Relaxed structures from a DFT study of Ta in place of Hf at the 180° domain wall on (100) in polar orthorhombic (Pca21) HfO2

They can include metastable forms and reference structures, such as a clean host or a free molecule. Learned potentials proposed many of the starting structures, and made any amorphous part.

The defect with the wall at one place (Hf63O128Ta, charge +1), relaxed in r2SCAN+rVV10:
192
Lattice="5.0433 5.0175 0 -5.0433 5.0175 0 -0.0796 -0.0986 41.7542" pbc="T T T"
Hf -4.944 4.926 0.164
Hf 0.099 4.926 0.164
O -2.792 5.775 0.61
O 2.251 5.775 0.61
O -1.238 3.401 1.254
O -1.238 8.419 1.254
O 1.282 3.59 1.362
O 1.281 8.608 1.362
O -0.471 0.783 1.945
O -0.471 5.801 1.945
Hf -2.4 4.882 2.429
Hf 2.643 4.882 2.429
Hf 0.073 2.56 2.77
Hf 0.073 7.577 2.77
O -3.079 6.616 3.247
O 1.964 6.616 3.247
O -1.164 3.935 3.851
O 3.88 3.935 3.852
O -3.691 3.919 3.983
O 1.353 3.919 3.983
O -0.587 1.579 4.532
O -0.587 6.596 4.532
Hf -2.43 2.553 5.031
Hf -2.43 7.571 5.031
Hf 0.094 4.881 5.378
Hf 0.094 9.899 5.378
O -3.11 5.863 5.895
O 1.933 5.863 5.895
O -1.169 3.511 6.447
O -1.169 8.528 6.447
O 1.354 3.514 6.604
O 1.354 8.531 6.605
O -0.59 0.842 7.15
O -0.59 5.86 7.15
Hf -2.426 4.885 7.646
Hf 2.617 4.885 7.645
Hf 0.092 2.553 7.988
Hf 0.092 7.571 7.989
O -3.115 6.588 8.521
O 1.929 6.588 8.521
O -1.168 3.921 9.06
O 3.875 3.921 9.062
O -3.689 3.923 9.223
O 1.354 3.924 9.222
O -0.592 1.574 9.769
O -0.592 6.592 9.769
Hf -2.427 2.549 10.259
Hf -2.428 7.567 10.259
Hf -4.95 4.882 10.601
Hf 0.093 4.882 10.601
O -3.115 5.865 11.143
O 1.928 5.865 11.144
O -1.167 3.517 11.677
O -1.167 8.533 11.68
O 1.355 3.51 11.839
O 1.355 8.528 11.842
O -0.591 0.842 12.389
O -0.59 5.862 12.391
Hf -2.426 4.885 12.872
Hf 2.616 4.885 12.872
Hf 0.094 2.552 13.213
Hf 0.094 7.573 13.216
O -3.112 6.588 13.762
O 1.929 6.587 13.764
O -1.166 3.916 14.292
O 3.876 3.92 14.304
O 1.356 3.927 14.45
O -3.688 3.925 14.461
O -0.583 1.574 15.016
O -0.586 6.599 15.017
Hf -2.425 2.549 15.488
Hf -2.427 7.566 15.484
Hf -4.947 4.876 15.836
Hf 0.097 4.882 15.819
O -3.104 5.855 16.376
O 1.938 5.861 16.38
O -1.163 3.523 16.901
O -1.173 8.532 16.936
O 1.353 3.51 17.048
O 1.353 8.528 17.084
O -0.584 0.837 17.648
O -0.565 5.841 17.651
Hf -2.411 4.883 18.103
Hf 2.613 4.896 18.105
Hf 0.119 2.557 18.41
Hf 0.083 7.574 18.453
O -3.057 6.631 18.936
O 1.949 6.635 18.971
O -1.177 3.827 19.524
O 1.352 3.936 19.628
O 3.892 3.938 19.578
O -3.735 3.98 19.686
O -0.443 1.506 20.32
O -0.54 6.611 20.305
Hf -2.457 2.54 20.732
Hf -2.458 7.544 20.712
Hf 0.138 4.858 21.042
Ta -4.928 4.853 21.065
O -2.936 5.687 21.424
O 2.202 5.724 21.441
O -1.254 8.698 22.129
O 1.248 3.288 22.187
O -1.286 3.646 22.165
O 1.214 8.337 22.161
O 0.145 0.677 22.854
O 0.238 5.707 22.921
Hf -2.662 4.848 23.335
Hf 2.372 4.878 23.332
Hf -0.125 2.557 23.662
Hf -0.126 7.544 23.663
O -2.085 6.651 24.015
O 2.951 6.664 24.054
O -3.899 3.957 24.713
O 1.144 3.958 24.732
O -1.373 3.904 24.827
O 3.663 3.896 24.823
O 0.524 1.588 25.37
O 0.51 6.631 25.41
Hf -2.658 2.562 25.928
Hf 2.384 2.564 25.919
Hf -0.126 4.887 26.271
Hf 4.912 4.88 26.265
O -1.989 5.849 26.705
O 3.058 5.85 26.713
O 1.133 3.5 27.306
O 1.131 8.526 27.307
O -1.388 3.522 27.449
O -1.389 8.536 27.447
O 0.548 0.846 27.984
O 0.551 5.859 27.995
Hf -2.653 4.884 28.532
Hf 2.393 4.88 28.535
Hf -0.129 2.552 28.88
Hf -0.128 7.57 28.879
O -1.971 6.597 29.35
O 3.073 6.595 29.351
O -3.91 3.931 29.911
O 1.134 3.929 29.913
O -1.389 3.921 30.068
O 3.656 3.921 30.068
O 0.558 1.573 30.605
O 0.556 6.593 30.607
Hf -2.649 2.556 31.148
Hf 2.394 2.555 31.148
Hf -0.128 4.887 31.491
Hf 4.915 4.887 31.492
O -1.966 5.862 31.976
O 3.078 5.862 31.977
O 1.133 3.512 32.526
O 1.133 8.53 32.527
O -1.388 3.516 32.686
O -1.388 8.534 32.686
O 0.558 0.848 33.227
O 0.557 5.865 33.227
Hf -2.648 4.883 33.761
Hf 2.395 4.884 33.761
Hf -0.13 2.552 34.105
Hf -0.13 7.569 34.104
O -1.967 6.595 34.597
O 3.076 6.595 34.597
O -3.91 3.924 35.144
O 1.133 3.924 35.144
O -1.387 3.926 35.3
O 3.656 3.926 35.3
O 0.553 1.574 35.853
O 0.553 6.592 35.853
Hf -2.65 2.556 36.371
Hf 2.393 2.556 36.371
Hf -0.127 4.884 36.719
Hf 4.917 4.884 36.719
O -1.97 5.858 37.215
O 3.073 5.858 37.215
O 1.134 3.517 37.765
O 1.134 8.535 37.765
O -1.393 3.502 37.896
O -1.393 8.52 37.896
O 0.522 0.821 38.501
O 0.522 5.838 38.501
Hf -2.63 4.877 38.98
Hf 2.413 4.877 38.98
Hf -0.157 2.555 39.321
Hf -0.157 7.572 39.321
O -2.087 6.654 39.803
O 2.957 6.654 39.803
O -3.838 3.846 40.386
O 1.205 3.846 40.386
O -1.319 4.036 40.493
O 3.724 4.036 40.493
O 0.235 1.661 41.139
O 0.235 6.679 41.139
Hf -2.657 2.511 41.586
Hf 2.387 2.511 41.586

The defect with the wall at one place (Hf63O128Ta, charge +1), relaxed in r2SCAN+rVV10:
192
Lattice="5.0433 5.0175 0 -5.0433 5.0175 0 -0.0796 -0.0986 41.7542" pbc="T T T"
Hf -4.944 4.924 0.164
Hf 0.099 4.924 0.164
O -2.792 5.774 0.609
O 2.251 5.774 0.609
O -1.238 3.401 1.254
O -1.238 8.419 1.254
O 1.282 3.59 1.362
O 1.282 8.607 1.362
O -0.47 0.783 1.944
O -0.47 5.801 1.945
Hf -2.4 4.883 2.429
Hf 2.643 4.883 2.429
Hf 0.073 2.56 2.769
Hf 0.073 7.578 2.769
O -3.079 6.618 3.246
O 1.964 6.618 3.246
O -1.164 3.936 3.851
O 3.879 3.936 3.851
O -3.691 3.921 3.982
O 1.352 3.921 3.982
O -0.588 1.581 4.531
O -0.588 6.598 4.531
Hf -2.431 2.556 5.03
Hf -2.431 7.573 5.03
Hf 0.093 4.884 5.377
Hf 0.093 9.901 5.377
O -3.112 5.866 5.893
O 1.932 5.866 5.893
O -1.171 3.515 6.446
O -1.171 8.532 6.447
O 1.352 3.517 6.603
O 1.352 8.535 6.604
O -0.592 0.846 7.149
O -0.592 5.864 7.149
Hf -2.429 4.89 7.644
Hf 2.614 4.89 7.644
Hf 0.089 2.558 7.987
Hf 0.089 7.575 7.987
O -3.117 6.593 8.52
O 1.926 6.593 8.52
O -1.171 3.926 9.059
O 3.873 3.927 9.06
O -3.691 3.928 9.222
O 1.352 3.929 9.221
O -0.596 1.58 9.767
O -0.596 6.598 9.767
Hf -2.43 2.556 10.257
Hf -2.431 7.574 10.257
Hf -4.954 4.888 10.599
Hf 0.09 4.888 10.599
O -3.12 5.873 11.141
O 1.923 5.873 11.142
O -1.171 3.524 11.675
O -1.171 8.541 11.678
O 1.352 3.518 11.838
O 1.352 8.537 11.842
O -0.596 0.85 12.386
O -0.596 5.87 12.387
Hf -2.431 4.894 12.87
Hf 2.612 4.894 12.871
Hf 0.089 2.56 13.211
Hf 0.089 7.58 13.214
O -3.119 6.595 13.761
O 1.922 6.594 13.763
O -1.172 3.925 14.289
O 3.872 3.929 14.301
O -3.693 3.932 14.463
O 1.351 3.934 14.452
O -0.594 1.582 15.008
O -0.598 6.605 15.008
Hf -2.431 2.558 15.486
Hf -2.433 7.576 15.483
Hf -4.956 4.887 15.834
Hf 0.088 4.891 15.816
O -3.119 5.872 16.378
O 1.922 5.877 16.382
O -1.171 3.533 16.899
O -1.18 8.542 16.933
O 1.345 3.521 17.058
O 1.349 8.543 17.092
O -0.604 0.857 17.63
O -0.586 5.862 17.627
Hf -2.421 4.899 18.101
Hf 2.601 4.91 18.103
Hf 0.101 2.568 18.415
Hf 0.077 7.579 18.451
O -3.1 6.618 18.963
O 1.93 6.628 18.992
O -1.185 3.861 19.519
O 3.889 3.966 19.567
O 1.346 3.935 19.656
O -3.737 3.974 19.723
O -0.616 6.591 20.234
O -0.546 1.492 20.279
Hf -2.458 2.562 20.747
Hf -2.456 7.567 20.713
Ta -4.969 4.88 21.078
Hf 0.088 4.88 21.065
O -3.175 5.814 21.531
O 1.937 5.844 21.566
O -1.188 3.525 22.124
O -1.159 8.605 22.073
O 1.345 3.486 22.233
O 1.307 8.529 22.225
O -0.455 0.769 22.839
O -0.526 5.833 22.88
Hf 2.594 4.89 23.339
Hf -2.453 4.894 23.351
Hf 0.114 2.578 23.669
Hf 0.127 7.579 23.682
O -2.831 6.736 24.031
O 2.267 6.744 24.03
O -1.28 3.808 24.781
O 3.765 3.778 24.764
O -3.802 4.126 24.79
O 1.236 4.127 24.775
O 0.219 1.704 25.509
O 0.273 6.723 25.518
Hf 2.368 2.564 25.945
Hf -2.655 2.566 25.951
Hf -0.116 4.889 26.281
Hf -0.121 9.899 26.282
O -2.067 5.807 26.663
O 2.965 5.793 26.668
O 1.144 3.474 27.337
O 1.15 8.491 27.344
O -1.375 3.528 27.449
O -1.377 8.539 27.442
O 0.524 0.809 28.016
O 0.52 5.823 28.027
Hf -2.653 4.868 28.54
Hf 2.389 4.867 28.54
Hf -0.126 2.544 28.885
Hf -0.125 7.562 28.884
O -1.984 6.597 29.336
O 3.061 6.596 29.335
O -3.906 3.924 29.928
O 1.137 3.922 29.927
O -1.385 3.91 30.07
O 3.659 3.911 30.068
O 0.551 1.569 30.615
O 0.551 6.589 30.616
Hf 2.395 2.547 31.15
Hf -2.649 2.548 31.151
Hf -0.125 4.878 31.495
Hf -0.125 9.894 31.495
O -1.968 5.85 31.973
O 3.075 5.85 31.973
O 1.137 3.502 32.533
O 1.137 8.519 32.534
O -1.385 3.507 32.687
O -1.385 8.525 32.687
O 0.557 0.838 33.231
O 0.557 5.855 33.232
Hf -2.646 4.876 33.763
Hf 2.398 4.875 33.762
Hf -0.127 2.545 34.106
Hf -0.127 7.562 34.107
O -1.967 6.589 34.597
O 3.076 6.589 34.597
O -3.908 3.918 35.147
O 1.136 3.918 35.147
O -1.385 3.92 35.301
O 3.658 3.92 35.301
O 0.554 1.569 35.856
O 0.554 6.587 35.856
Hf -2.649 2.551 36.372
Hf 2.394 2.551 36.372
Hf -0.125 4.878 36.72
Hf 4.918 4.878 36.72
O -1.97 5.853 37.216
O 3.074 5.853 37.216
O 1.135 3.512 37.767
O 1.135 8.53 37.767
O -1.392 3.498 37.897
O -1.392 8.515 37.897
O 0.522 0.816 38.502
O 0.522 5.834 38.502
Hf -2.629 4.873 38.98
Hf 2.414 4.874 38.98
Hf -0.156 2.551 39.321
Hf -0.156 7.569 39.321
O -2.087 6.651 39.803
O 2.956 6.651 39.803
O -3.838 3.844 40.387
O 1.205 3.844 40.387
O -1.318 4.033 40.493
O 3.725 4.033 40.493
O 0.234 1.66 41.14
O 0.234 6.678 41.14
Hf -2.656 2.51 41.586
Hf 2.388 2.51 41.586

The defect with the wall at one place (Hf63O128Ta, charge +1), relaxed in r2SCAN+rVV10:
192
Lattice="5.0433 5.0175 0 -5.0433 5.0175 0 -0.0796 -0.0986 41.7542" pbc="T T T"
Hf -4.942 4.927 0.164
Hf 0.102 4.927 0.164
O -2.789 5.777 0.609
O 2.253 5.777 0.609
O -1.236 3.404 1.254
O -1.235 8.421 1.254
O 1.284 3.592 1.362
O 1.284 8.61 1.362
O -0.469 0.786 1.944
O -0.468 5.803 1.945
Hf -2.398 4.885 2.429
Hf 2.645 4.885 2.429
Hf 0.075 2.562 2.769
Hf 0.075 7.58 2.769
O -3.077 6.619 3.246
O 1.966 6.619 3.246
O -1.162 3.938 3.851
O 3.881 3.938 3.851
O -3.689 3.922 3.982
O 1.354 3.923 3.982
O -0.585 1.582 4.531
O -0.585 6.599 4.531
Hf -2.429 2.556 5.03
Hf -2.429 7.574 5.03
Hf 0.094 4.884 5.377
Hf 0.095 9.902 5.378
O -3.11 5.866 5.893
O 1.934 5.866 5.893
O -1.169 3.514 6.446
O -1.169 8.532 6.447
O 1.354 3.517 6.604
O 1.354 8.535 6.604
O -0.591 0.846 7.149
O -0.59 5.864 7.149
Hf -2.427 4.889 7.644
Hf 2.616 4.889 7.644
Hf 0.091 2.557 7.987
Hf 0.091 7.574 7.987
O -3.116 6.592 8.52
O 1.927 6.592 8.52
O -1.169 3.925 9.059
O 3.874 3.925 9.06
O -3.69 3.927 9.223
O 1.353 3.927 9.222
O -0.595 1.578 9.767
O -0.595 6.596 9.767
Hf -2.429 2.553 10.258
Hf -2.43 7.571 10.258
Hf -4.953 4.886 10.599
Hf 0.091 4.886 10.6
O -3.12 5.87 11.142
O 1.924 5.871 11.143
O -1.17 3.521 11.675
O -1.17 8.538 11.678
O 1.352 3.515 11.839
O 1.352 8.534 11.842
O -0.597 0.847 12.386
O -0.596 5.867 12.387
Hf -2.431 4.891 12.871
Hf 2.613 4.89 12.871
Hf 0.089 2.556 13.211
Hf 0.089 7.577 13.214
O -3.121 6.59 13.762
O 1.921 6.589 13.764
O -1.172 3.921 14.289
O 3.871 3.925 14.301
O -3.693 3.927 14.464
O 1.352 3.929 14.454
O -0.596 1.577 15.007
O -0.599 6.601 15.007
Hf -2.431 2.554 15.486
Hf -2.434 7.571 15.484
Hf -4.957 4.883 15.834
Hf 0.086 4.887 15.816
O -3.122 5.869 16.379
O 1.919 5.873 16.384
O -1.172 3.527 16.9
O -1.181 8.538 16.932
O 1.344 3.518 17.063
O 1.348 8.54 17.094
O -0.608 0.853 17.625
O -0.592 5.858 17.62
Hf -2.422 4.895 18.101
Hf 2.599 4.904 18.103
Hf 0.096 2.56 18.417
Hf 0.073 7.573 18.449
O -3.109 6.608 18.967
O 1.921 6.619 18.996
O -1.189 3.858 19.522
O 3.885 3.959 19.565
O 1.344 3.925 19.668
O -3.742 3.966 19.733
O -0.629 6.573 20.213
O -0.565 1.48 20.26
Hf -2.468 2.555 20.747
Hf -2.459 7.556 20.716
Ta -4.982 4.878 21.079
Hf 0.078 4.873 21.067
O -3.212 5.83 21.551
O 1.907 5.859 21.589
O -1.181 3.49 22.128
O -1.153 8.58 22.066
O 1.355 3.497 22.266
O 1.309 8.543 22.252
O -0.542 0.792 22.8
O -0.636 5.866 22.816
Hf -2.452 4.868 23.361
Hf 2.596 4.87 23.352
Hf 0.093 2.55 23.696
Hf 0.091 7.547 23.701
O -3.083 6.614 24.148
O 1.966 6.621 24.142
O -1.188 3.899 24.732
O 3.856 3.883 24.711
O -3.711 3.932 24.847
O 1.329 3.938 24.837
O -0.494 1.599 25.478
O -0.481 6.627 25.501
Hf -2.445 2.536 25.963
Hf -2.443 7.55 25.959
Hf -4.925 4.852 26.29
Hf 0.118 4.852 26.294
O 2.232 5.706 26.649
O -2.808 5.706 26.652
O 1.24 3.295 27.397
O -1.28 3.627 27.396
O 1.24 8.314 27.403
O -1.28 8.648 27.39
O 0.245 0.699 28.135
O 0.246 5.713 28.142
Hf -2.669 4.859 28.563
Hf 2.375 4.86 28.561
Hf -0.118 2.537 28.896
Hf -0.119 7.555 28.895
O -2.074 6.641 29.286
O 2.97 6.64 29.287
O -3.897 3.95 29.959
O 1.147 3.949 29.958
O -1.376 3.9 30.065
O 3.667 3.9 30.064
O 0.522 1.6 30.642
O 0.521 6.619 30.643
Hf -2.654 2.557 31.154
Hf 2.39 2.557 31.154
Hf -0.126 4.88 31.498
Hf 4.917 4.88 31.498
O -1.983 5.847 31.955
O 3.06 5.847 31.955
O 1.137 3.504 32.545
O 1.137 8.522 32.546
O -1.384 3.514 32.686
O -1.385 8.531 32.686
O 0.549 0.838 33.237
O 0.549 5.855 33.237
Hf -2.648 4.88 33.763
Hf 2.396 4.88 33.763
Hf -0.126 2.551 34.108
Hf -0.126 7.568 34.108
O -1.971 6.597 34.591
O 3.072 6.597 34.591
O -3.906 3.926 35.151
O 1.137 3.926 35.151
O -1.384 3.925 35.3
O 3.659 3.925 35.3
O 0.552 1.577 35.858
O 0.552 6.594 35.858
Hf -2.648 2.556 36.372
Hf 2.395 2.556 36.372
Hf -0.124 4.883 36.721
Hf 4.92 4.883 36.721
O -1.97 5.857 37.214
O 3.073 5.857 37.214
O 1.137 3.516 37.768
O 1.137 8.533 37.768
O -1.39 3.502 37.896
O -1.39 8.52 37.896
O 0.523 0.82 38.502
O 0.523 5.837 38.503
Hf -2.627 4.877 38.98
Hf 2.416 4.877 38.98
Hf -0.155 2.555 39.321
Hf -0.155 7.572 39.322
O -2.085 6.655 39.802
O 2.958 6.655 39.803
O -3.836 3.847 40.387
O 1.207 3.847 40.387
O -1.316 4.037 40.493
O 3.727 4.037 40.493
O 0.236 1.663 41.139
O 0.235 6.68 41.14
Hf -2.654 2.512 41.586
Hf 2.389 2.512 41.586
